ZrAgInSn (#47) by PET-OMat-S (machine-learned potential) -> mixing energy relative to ZrAgIn₂ and ZrAgSn₂ in the P4/mmm structure -23.62 meV/atom